Computed values

ωB97M-V//r2SCAN+rVV10 with a CCSD(T) cluster correction run on OH-terminated a-SiO₂, 4.1 OH/nm², etch step (*O)2SiF2 + HF(g) → (*O)SiF3 + *OH (HF breaking the Si-O back bond), initial bond lengths at one Si site: Si–F 1.58 and 1.58 Å, Si–O 1.59 and 1.61 Å, cell area 1.45 nm² (remark: r2SCAN+rVV10 missed its lab check on barriers; one patch of a glass that a learned potential made; one site of one small amorphous model; the surface is metastable, as it has a lower form) finished: barrier height measured from the adsorbed state = 0.98 eV, apparent activation barrier relative to the separated reactants = 0.68 eV, activation energy of the reverse reaction = 0.95 eV, overall barrier (largest rise from any state to a later one) = 0.98 eV
HSE06 ΔSCF on r2SCAN+rVV10 geometries run on bare (0001) surface of α-Al₂O₃, O atom (bonded to N, and to Al of the surface) of intact adsorbed N2O, adsorbed at an areal density of 0.73/nm² (remark: not checked against measurements; less sure, as electrons probably drifted into a level that the hole pulls down) finished: O 1s core-level shift with respect to N-bound O in gaseous N₂O = 0.10 eV